First-principles data

tetragonal SrRhNiSb2(100) slab in P4/nmm, 4.5-Å-thick slab by DFT-HSE06 (remark: doubtful: it includes the strain energy of another functional's geometry) => specific surface energy 0.78 J/m²